* dimerized Si(100)-(2×1) with one terminal Si-F bond per dimer atom, etch step (*Si)2(*SiF)SiF + F2(g) → (*Si)(*SiF)SiF2 + *SiF (F2 breaking the Si-Si back bond; doped with As; As in place of a subsurface Si, two bonds from the site), 1.18 nm² surface cell: r²SCAN+rVV10 (remark: not checked against measurements; a state is metallic, and so sensitive to the k-mesh; for very heavy doping, and the dopant's effect is uncertain by about 0.1 eV) ΔE (separated reactants → product) -7.13 eV
* cubic BAs (F-43m), interstitial Co: r²SCAN with HSE06 band edges (remark: a lower state may be missing) zero-phonon line (ZPL) for hole capture at q = 0 0.97 eV, lattice relaxation energy for hole capture by the 0 charge state 0.07 eV, emission bandwidth at 300 K for hole capture by a center of charge 0 0.14 eV
* amorphous oxide with a metal composition of In:Ga:Zn = 5:1:3, Zn atom (with a share of the trapped electrons; neighbours O at 2.03, 2.03 and 2.07 Å; nearest metal In at 2.62 Å; 2.39 Å from the defect) at interstitial H (charge -1; as a hydroxyl; nearest metals Zn at 2.4 Å, In at 2.6 Å, Zn at 2.6 Å, In at 2.7 Å and Zn at 2.9 Å): HSE06 on r²SCAN geometries (remark: such values missed their lab check; a learned potential made the glass; it may ionize in a larger cell; metals trap two of the electrons, and in HSE06 such forms are almost never as stable as charge +1; includes a lasting rearrangement of the glass) C_Q(⁶⁷Zn) 23.1 MHz, asymmetry ηQ of the quadrupole coupling tensor 0.43
* a-HfO2 with 6.7 F/nm², reaction Hf(acac)3* + F* → Hf vacancy + HfF(acac)3(g) at a top Hf atom (originally bonded to 5 F and 1 O), 1.19 nm² surface cell: ωB97M-V//r²SCAN+rVV10 (remark: not checked against measurements; a state may be metastable; crowded by its periodic images; one patch of a glass that a learned potential made; the surface is metastable, as it has a lower form) energy change on desorption of the etch product 5.02 eV
* O_i in a supercell of amorphous ZrO2 between TiN(001) electrode slabs, interface 1, 1.9 Å from the electrode's surface plane, 8.6×10¹³ /cm²: hybrid DFT (HSE06) (remark: one site in one model; includes another atom's leaving its site; includes a wider rearrangement of the stack; the oxide holds a little charge at the Fermi level; only its sign was checked against measurements) electron injection barrier shift (positive = EWF increase) 0.08 eV
* the gas-phase dissociative electron attachment e⁻ + HfI2 → HfI + I⁻: CCSD(T)//ωB97X-D3(BJ) (remark: not checked against measurements) 0 K thermochemical limit for the reaction 0.75 eV
* non-crystalline In-Zn oxide of metal composition In:Zn = 1:3, O atom (bonded to 1 In and 3 Zn; 3.39 Å from the defect) at an O vacancy holding one H (charge -1; as H on metal; the missing O was bonded to 1 In and 3 Zn; nearest metals Zn at 2.0 Å, Zn at 2.1 Å, Zn at 2.4 Å, In at 2.5 Å and Zn at 3.1 Å): DFT (r2SCAN) (remark: not checked against measurements; a learned potential made the glass; it may ionize in a larger cell; metals trap two of the electrons, and in HSE06 such forms are almost never as stable as charge +1; includes a lasting rearrangement of the glass; without the cell's charged background, about 0.2 eV higher per unit of positive charge; with the core hole its sign may differ) O 1s binding energy shift without final-state effects, relative to the O average in the defect-free film 0.20 eV, initial-state O 1s core-level shift (CLS) from the same atom's binding energy in the pristine structure 0.16 eV
* electron-induced loss of a singly charged oxygen cation from gas-phase SO2Cl leaving neutral SOCl and 2 free electrons: CCSD(T)//ωB97X-D3(BJ) (remark: not checked against measurements) 0 K thermochemical limit for the reaction 17.09 eV
* Ti2AlC MAX phase, after r2SCAN structural relaxation: PBEsol + Boltzmann transport with a constant relaxation time (remark: the same calculation in r2SCAN missed its lab check on Hall coefficients for a constant mean free path; so anisotropic that a polycrystal's value can lie far from the mean) ordinary Hall coefficient R0 at 295 K in a weak field parallel to a (negative for electron-like carriers) -5.99 ×10⁻¹⁰ m³/C, low-field ordinary Hall coeff. (295 K, B ∥ c, n-type negative) 0.984 ×10⁻¹⁰ m³/C, direction-averaged ordinary low-field Hall coefficient RH at 295 K (negative for electrons) -3.67 ×10⁻¹⁰ m³/C
* metal-to-metal interface of bcc W(110) with an interfacial C dose of 3.5 × 10¹⁴ at/cm², lower layer first, close-packed rows parallel: DFT (r2SCAN) (remark: an idealized interface) average QTAIM (Bader) charge of the interlayer C atoms -1.71 e, minimum C-W distance 1.99 angstrom
* second transition state in the aqueous cleavage of the Si-O bond of SiH-O at a corner of the cage Si4O6, whose other corners bear H (a cluster model of hydrogen silsesquioxane) by water, 3 further explicit waters, in pure water, associative path; at this point: 2 H transfers: B3LYP-D4/C-PCM Si-O bond distance (bond to the leaving group) 1.695 angstrom, imaginary frequency magnitude 526 cm^-1
* amorphous Si3N4, surface groups: 4.3 NH2/nm² + 4.3 NH/nm², (1-ethyl-1,4-cyclohexadiene)(ethylbenzene)ruthenium adsorbed on a full inhibitor layer of butanal (bound by butanal → C4H8O*; 0.9 per nm²), in-plane cell area 1.16 nm², pressure of the gas 10 Pa: transition-state theory on rev-vdW-DF2//r²SCAN+rVV10 (remark: not checked against measurements; one patch of a glass that a learned potential made; the slab has a lower form; with estimated vibrations) lg θeq for molecular adsorption at 250 °C, with no reactions considered -7.0
* *SiHCH3 → *CH3 + *SiH on the Si-terminated (112) facet of tetragonal-phase WSi2: harmonic transition-state theory on RPBE//rev-vdW-DF2 (remark: the surface itself rearranges) log10(k1/s⁻¹), forward step, T = 200 °C 1.1, log10(k1/s⁻¹), forward step, T = 300 °C 3.1, log10(k1/s⁻¹), forward step, T = 400 °C 4.5, base-10 logarithm of the per-site reverse rate constant in s⁻¹ at 300 °C and unit coverages 0.8
* zinc-blende Ge0.5Si0.5 (F-43m, #216), substitutional Ta impurity at the Ge site (TaGe): DFT (r2SCAN) (remark: the spin is unsure) unpaired electron count at charge +1 0.0, unpaired electron count at charge 0 1, unpaired electron count at charge -1 2, local magnetic moment on the Ta atom in charge state 0, within its PAW sphere 0.55 μB, local magnetic moment on the Ta atom in charge state -1, within its PAW sphere 0.96 μB
* reaction Ni(iPr-dad)2* → Ni(CH3CH(CH3)NCHCHNC(CH3)CH3)(iPr-dad)* + H* on Ni/Si-terminated NiSi(111), iPr-dad: 1,4-diisopropyl-1,4-diazabutadiene: r²SCAN+rVV10//rev-vdW-DF2 (remark: the same calculation in rev-vdW-DF2 missed its lab check) barrier height from the adsorbed reactant to the transition state 0.23 eV, apparent activation energy relative to the gas-phase reactant -1.86 eV
* Ta(110) with 3.3 F per nm² on its terrace, etch step *TaOF2 + *F → TaOF3(g) (the Ta is an adatom, and takes F from the terrace), 1.23 nm² cell: RPBE//r²SCAN+rVV10 (remark: not checked against measurements) desorption energy of the gaseous reaction product 1.45 eV, E_des of the product from its lowest-energy adsorbed state found 1.82 eV
* Rh/Rh(111), single adatom at an A-type step with alternating Rh and Ru edge atoms: DFT (PBEsol) (remark: the same calculation in r2SCAN+rVV10 missed its lab check on barriers; the added element's arrangement is assumed) Ea for hopping on the upper terrace 0.286 eV, hop barrier for an adatom attached at the step's foot, moving along the step 0.931 eV, step-down diffusion barrier via the hopping mechanism, relative to the upper-edge site 0.589 eV, step-edge (Ehrlich–Schwoebel) barrier for interlayer hopping, descent saddle minus terrace saddle 0.086 eV, exchange barrier for interlayer transport down the step, measured from the upper-edge site 0.432 eV, excess energy of the exchange-descent transition state over the terrace-diffusion transition state -0.071 eV
* La3Tl5 (Cmcm, #63), DFT-r2SCAN optimised structure, b0 < a0 < c0: DFT (r2SCAN) (ρ₀λ)_a, constant mean free path 30.7 ×10⁻¹⁶ Ω m², ρ₀λ product along b (constant mean free path approximation) 35.7 ×10⁻¹⁶ Ω m², ρλ along the c axis at constant λ 30.7 ×10⁻¹⁶ Ω m², ρ0λ from the directionally averaged conductivity in the constant-mean-free-path approximation 32.2 ×10⁻¹⁶ Ω m²
* H diffusion into the Si-terminated CoSi2(111) surface, 2.0 H atoms/nm², from the lowest-energy site within 2.58 Å below the surface to the lowest-energy site at a depth of 2.58–5.16 Å: rev-vdW-DF2 (remark: not checked against measurements; the thin clean slab is slightly more stable with its upper planes slid) ZPE-uncorrected overall barrier 0.34 eV, ZPE correction to the activation energy -0.08 eV, pre-exp. factor (300 °C) 1.5e+13 s⁻¹
* SiH/RuSi(110), CsCl-type, Ru/Si-terminated surface, surface cell area 0.97 nm²: optB88-vdW//rev-vdW-DF2 (remark: not checked against measurements; at best metastable in rev-vdW-DF2) mean formation energy per adsorbate at 9.3 per nm², against SiH4(g) and H2(g) -0.44 eV
* amorphous SiO2 with 4.1 OH/nm², reaction O-H* + Hf(NMe2)4 → O-Hf(NMe2)3* + HNMe2 (Hf(NMe2)4 = tetrakis(dimethylamido)hafnium) at a full inhibitor layer of (3-aminopropyl)triethoxysilane (bound by APTES + H* → SiC7H18NO2* + C2H6O; 1.4 per nm²), 1.45 nm² supercell: ωB97M-V//r²SCAN+rVV10 (remark: not checked against measurements; one patch of a glass that a learned potential made; the slab has a lower form) reaction energy to the adsorbed products, relative to the separated reactants -1.26 eV, ΔE_rxn (separated reactants → separated products) -1.33 eV
* SiHI* dissociation to SiH* + I* over the hexagonal MoSi2(10-11) surface with Si termination: harmonic transition-state theory on rev-vdW-DF2 (remark: this method missed its lab check on barriers; the surface itself rearranges) log10(k1/s⁻¹), forward step, T = 200 °C 9.2, log10(k1/s⁻¹), forward step, T = 300 °C 9.8, log10(k1/s⁻¹), forward step, T = 400 °C 10.2, base-10 logarithm of the per-site reverse rate constant in s⁻¹ at 300 °C and unit coverages 4.6
* interstitial B at the Σ5 (210)[001] symmetric tilt grain boundary in CsCl-type NiAl, one solute atom per 0.73 nm²: RPBE (remark: not checked against measurements) minimum segregation energy over all sites, referenced to an interstitial site in bulk NiAl (negative = attractive) -2.82 eV
* free-standing (001) slab of polar orthorhombic (Pca21) HfO2 with 6 cation layers, polar axis ∥ c, per 1×2 cell of 52 Å²: 2 OH⁻ on the positive face, 2 H⁺ on the negative face, 2 La-for-Hf substitutions, 1 O vacancy, with La in the surface cation layer at the positive end of the polarization: one-shot HSE06 on r²SCAN+rVV10 orbitals and geometries (remark: not checked against measurements; sensitive to the arrangement of H; the k-mesh can miss a band edge) ionization potential of the positively poled surface 6.85 eV, IE of the P⁻ face 6.11 eV, electron affinity χ of the positively poled surface 2.06 eV, electron affinity (negative polarization face) 1.32 eV, computed energy band gap (counting any surface states) 4.79 eV
* ionizing electron–Pt(CO)3(NH3) collision in the gas phase that yields the Pt(CO)2(NH3) cation, a neutral CO fragment and 2 free electrons: r²SCAN-D4//ωB97X-D3(BJ) (remark: not checked against measurements) 0 K thermochemical limit for the reaction 8.50 eV
* gas-phase abstraction Ir(EtCp)(cod) + H → Ir(cyclo[C(CH2CH2)CHCHCHCH])(cod) + H2, cod: 1,5-cyclooctadiene: ωB97X-D3(BJ) reacting C-H bond length in reactant 1 1.10 angstrom, C–H Mayer bond order in the first reactant (reacting bond) 0.97, Hirshfeld charge of Ir in the first reactant 0.19 e, Hirshfeld (stockholder) charge on the carbon atom at the site of reaction in the first reactant -0.12 e
* thermal ALD of RhAl on Al/Rh-terminated RhAl(110) from Rh(Me-amd)(CO)2, then Al(CH3)3, doses: 10 Pa for 2 s then 100 Pa for 10 s, with 5 s purges, Me-amd: N,N'-dimethylacetamidinate: a mean-field microkinetic model on optB88-vdW//rev-vdW-DF2 (worse than guessing on published processes) (remark: this model missed its lab check; growth from the precursor alone may be false; the precursor already loosens a ligand as it lands; the model has no sink for the precursor's carbon, so any that stays limits growth; unlimited, CVD-like growth from an endless supply of gas, off the film's composition, with solid C favoured) net Al growth per cycle at 100 °C 0.00 atoms/nm², net Rh growth per cycle at 100 °C 3.5 atoms/nm², net Al growth per cycle at 200 °C 0.070 atoms/nm², net Rh growth per cycle at 200 °C 280 atoms/nm², net Al growth per cycle at 300 °C 25 atoms/nm², net Rh growth per cycle at 300 °C 8000 atoms/nm²
* t-Te, F substitutional (FTe): hybrid DFT (HSE06) (remark: this method missed its lab check) highest stable charge q 1 e, minimum stable charge q_min -1 e
* organosilica glass (SiCOH) with Si:CH3 = 3:1 (model composition Si30C10O55H30), one H2 molecule, at the limiting constriction of one model cell, a ring with 13 Si and 13 O, centered 1.55 Å from the closest atom of the gas-free glass, tightest contact H–H at 2.10 Å: r²SCAN on r²SCAN+rVV10 geometries (remark: not checked against measurements; the glass is a bond-switching model) energy barrier for permeation from the gas phase to the highest saddle point on the most favourable path through the glass 0.30 eV, diffusion barrier (highest point on the lowest-barrier path through the glass, relative to the lowest-energy site) 0.33 eV
* removal of one fluorine atom from an isolated WHF4 molecule to leave WHF3: PBE0-D3(BJ)//ωB97X-D3(BJ) (remark: not checked against measurements) BDE at 0 K 4.82 eV
* wurtzite AlN with Sc on 33.3% of the cation sites, stress-free, one quasi-random Al32Sc16N48 cell, uniform polarization reversal through the layered hexagonal structure: DFT (LDA) (remark: not checked against measurements) energy barrier to polarisation reversal, ΔEb 46.0 meV per formula unit, energy difference between the reversed and initial states at fixed dopant positions 1.3 meV per formula unit
* N on O's site in amorphous InGaZnO4 of low density (5.24 g/cm³), Fermi level at the conduction band minimum, against ½N2 and ½O2: hybrid DFT (HSE06) (remark: a learned potential made the glass; not checked against measurements, and a related check on crystals missed) σ(E_f) over sites, q = +1 0.38 eV, σ(E_f) over sites, q = -1 0.33 eV